Simulation summary

Sr2Ca6Pd (space group Fm-3m) by r2SCAN → Sr local moment 0.09 μ_B, Pd local moment 0.04 μ_B
Rb2K3IO6 (space group C2/m) by r2SCAN → electric field gradient V_zz at Rb -9.47 ×10²¹ V/m², EFG asymmetry parameter η at the Rb site 0.75, magnitude of e²qQ/h at the Rb site 30.6 MHz, Rb NQR frequency ν_NQR (highest line) 16.7 MHz, electric field gradient V_zz at I -1.55 ×10²¹ V/m², EFG asymmetry parameter η at the I site 0.21
CuHgCoF6 (space group C2/c) by r²SCAN+U → calculated band gap E_g 1.55 eV
TcPt3 (space group I4/mmm) by r2SCAN → bare Drude plasma energy 3.68 eV, localised surface plasmon Q factor (−ε_1/ε_2) for 633 nm light 0.66, solar-weighted absorptance of an optically thick sample 25 %, visible light transmittance of a 10 nm film 11 %, avg. Im ε_inter for λ from 800 to 2500 nm 106
BaPdNpS3 (space group P2_1/m) by r2SCAN → net magnetic moment μ 0.00 Bohr magnetons per atom
C12H12FNO3 (space group P-1) by r²SCAN+rVV10 → shear modulus of elasticity 5.4 GPa, Young's modulus 14.3 GPa, Poisson's ratio σ 0.31, mass density 1.51 g cm⁻³, B 11.5 GPa, universal anisotropy factor A_U 15
Ca2SnAs2 (space group P4/mbm) by r²SCAN+rVV10 → Fermi-level DOS including spin-orbit effects 0.61 per eV per atom
Zn3InAlO6 (space group R3m) by r2SCAN → average volume of zinc atoms by Bader partitioning 10.3 Å3, average volume of indium atoms by Bader partitioning 11.5 Å3, average volume of aluminum atoms by Bader partitioning 3.5 Å3, average volume of oxygen atoms by Bader partitioning 13.3 Å3